Calculated properties

| formula | case | functional | remark | energy relative to adsorbed H [eV] |
|---|---|---|---|---|
| subsurface interstitial H in the ferromagnetic Ni(111) slab | the most weakly bound atom of an adsorbed layer of 10.5 H atoms/nm² (5 per cell), with the others left on the surface, most stable site 2.15 to 4.3 Å deep | RPBE on rescaled rev-vdW-DF2 geometries | the same calculation in rev-vdW-DF2 missed its lab check on pure metals | 0.60 |
| subsurface interstitial H in the ferromagnetic Co(0001) slab | the most weakly bound atom of an adsorbed layer of 10.5 H atoms/nm² (5 per cell), with the others left on the surface, most stable site 2.15 to 4.3 Å deep | BEEF-vdW on rescaled rev-vdW-DF2 geometries | the same calculation in rev-vdW-DF2 missed its lab check on pure metals | 0.58 |